Simulation summary

According to r²SCAN+U, Ag2CuP4O12 in C2/c, #15 has an atomic volume of 12.8 Å3/atom. At the r2SCAN level, Ba4CaTa3O12 in Im-3m, #229 shows a Fermi-level DOS projected onto Ba 5d orbitals (per eV per Ba atom) of 0.075, a Fermi-level DOS projected onto Ca 3d orbitals (per eV per Ca atom) of 0.19, a Fermi-level DOS projected onto Ta 5d orbitals (per eV per Ta atom) of 1.36 and a Fermi-level DOS projected onto O 2p orbitals (per eV per O atom) of 0.064. At the r2SCAN level, Zr3RhIr2Ga3 in P-62m shows a real part of the dielectric constant at a wavelength of 633 nm of 17 and an imaginary relative permittivity (2nk) at 633 nm of 19. At the r2SCAN level, WMo in Cmmm shows a real part of the dielectric constant at a wavelength of 633 nm of 6.0 and an imaginary relative permittivity (2nk) at 633 nm of 30. According to r2SCAN, NpSn3 in Pm-3m has a 400–700 nm absorption cross section per volume of a sphere in water in the small-particle limit of 13 μm²/μm³ and a 700–1350 nm absorption cross section per volume of a sphere in water in the small-particle limit of 3.1 μm²/μm³. At the r2SCAN level, La2Ir2In in Immm, #71 shows an avg. Im ε_inter for λ from 800 to 2500 nm of 33. According to r2SCAN, LiCoGa5 in P4/mmm, #123 has a plasma frequency of 5.62 eV, a square root of the mean-square Fermi velocity of 7.38 ×10⁵ m/s, a ρλ of 12.6 ×10⁻¹⁶ Ω m², a ħω_p,min of 5.53 eV, a maximum plasma frequency of 5.80 eV and a ρλ product along the best axis of 11.3 ×10⁻¹⁶ Ω m². At the r2SCAN level, LaRuSn2 in Cmcm, #63 shows a D(EF) with spin-orbit interaction of 0.75 per eV per atom. According to r2SCAN, Sc2RuRh in P4/mmm, #123 has an atomic volume of 16.4 Å3/atom. At the HSE06 level, BaSrCa2Cl8 in P2/m shows a calculated smallest valence-to-conduction band separation at the same k-point of 6.70 eV and a calculated band gap with SOC of 6.67 eV. According to r²SCAN+U, BaCaNiF6 in P-31c, #163 has an occupation n_5p per Ba atom of 5.9, an occupied Ba 5p band center relative to the valence band maximum of -9.59 eV, an occupation n_3d per Ni atom of 8.1, an occupied Ni 3d band center relative to the valence band maximum of -1.33 eV, an occupation n_2p per F atom of 5.8 and an occupied F 2p band center relative to the valence band maximum of -2.37 eV. At the r2SCAN level, CaAuZnAl2 in Imm2, #44 shows an interband imaginary permittivity ε″ at 0.5 eV of 38, an interband imaginary permittivity ε″ at 0.75 eV of 22, an interband imaginary permittivity ε″ at 1 eV of 20, an interband imaginary permittivity ε″ at 1.25 eV of 23, an interband imaginary permittivity ε″ at 1.5 eV of 20 and an interband imaginary permittivity ε″ at 2 eV of 17. At the r2SCAN level, TaNi2Zn in Fm-3m, #225 shows an enthalpy of formation of -0.26 eV atom⁻¹. According to r2SCAN, Ti4GaSbN2 in P-6m2, #187 has an unscreened Drude plasma energy of 4.07 eV, a lowest unscreened intraband plasma energy over electric-field directions of 2.05 eV, a first (lowest) plasmon energy of 16.10 eV, a plasmonic figure of merit −ε′/ε″ at 633 nm of 0.01, a solar-weighted absorptance of an optically thick sample of 41 % and a luminous transmittance T_lum for a 10 nm thin film of 22 %. According to r²SCAN+rVV10, Sn4Se3S in Pmn2_1, #31 has a hole effective mass along [100] of 0.18 m_e, an effective hole mass parallel to b of 0.32 m_e and an effective hole mass along the crystallographic c axis of 0.47 m_e. According to r2SCAN, HfV2Pd9 in I4/mmm, #139 has a Fermi-level DOS projected onto Hf 5d orbitals (per eV per Hf atom) of 0.35, a Fermi-level DOS projected onto V 3d orbitals (per eV per V atom) of 0.75 and a Fermi-level DOS projected onto Pd 4d orbitals (per eV per Pd atom) of 0.17. According to r2SCAN, ZrMnFe in Pm has an atomic volume of 15.5 Å3/atom. According to r2SCAN, Zr5Pt in Cmmm, #65 has an occupation n_4d per Zr atom of 3.1, an occupied Zr 4d band center relative to the Fermi level of -1.54 eV, an occupation n_5d per Pt atom of 8.9 and an occupied Pt 5d band center relative to the Fermi level of -4.04 eV. According to r²SCAN+U, La4Co3FeO12 in P-1 has an EFG Vzz (Fe) of -1.57 ×10²¹ V/m² and an asymmetry parameter of the electric field gradient at Fe of 0.52. At the r2SCAN level, Zr4C2BiSb in P-6m2, #187 shows an occupied Bi 6p band center relative to the Fermi level of -3.43 eV, an occupation n_5s per Sb atom of 1.6, an occupied Sb 5s band center relative to the Fermi level of -9.84 eV, an occupation n_5p per Sb atom of 3.6 and an occupied Sb 5p band center relative to the Fermi level of -3.24 eV. According to r2SCAN, Sc3Ag2Zn in P4/mmm, #123 has a C11 of 117 GPa, a C12 of 70.4 GPa, a C13 of 72.4 GPa, a C33 of 115 GPa, a C44 of 56.4 GPa and a C66 of 55.6 GPa. According to HSE06, CaInP in Pnma, #62 has a calculated VBM–CBM gap of 0.42 eV. At the r²SCAN+rVV10 level, Tc(HF2)F4 in P-1, #2 shows a magnetic moment on the technetium atom of 1.05 μB. According to r2SCAN, AgRh2Se4 in Fd-3m, #227 has an EFG Vzz (Ag) of 0.00 ×10²¹ V/m², an EFG Vzz (Rh) of -2.85 ×10²¹ V/m², an asymmetry parameter of the electric field gradient at Rh of 0.00, an EFG Vzz (Se) of 1.06 ×10²¹ V/m² and an asymmetry parameter of the electric field gradient at Se of 0.00. At the r2SCAN level, FrPaB2O6 in Pmn2_1, #31 shows an effective hole mass parallel to b of 0.55 m_e, an effective hole mass along the crystallographic c axis of 3.5 m_e and a hole effective mass along [100] of 7.2 m_e. At the r²SCAN+U level, InUF6 in Fm-3m, #225 shows an atomic volume of 27.6 Å3/atom. At the r2SCAN level, Sr2Pt3CuGa4 in P-4m2, #115 shows a D(EF) with spin-orbit interaction of 0.45 per eV per atom. At the r²SCAN+U level, Mn3Sn2V(PO4)6 in R3, #146 shows an opposite-spin valence band edge below the VBM of 0.77 eV and an onset of opposite-spin states above the bottom of the conduction band of 0.85 eV. According to r2SCAN, CaPtIrO6 in P-31c has a mean Ir spin magnetic moment including the spin polarization it induces of 3 μB. At the r2SCAN level, LaCo2GaC in Cmcm, #63 shows a maximum ρλ over the transport axes of 30.9 ×10⁻¹⁶ Ω m². According to r2SCAN, ScW in P4/nmm, #129 has an average net Bader charge per Sc atom of 1.21 e and an average net Bader charge per W atom of -1.21 e. At the r²SCAN+U level, KUO2(CO3) in P6_3/mmc, #194 shows a net magnetization of 0.00 μ_B/atom.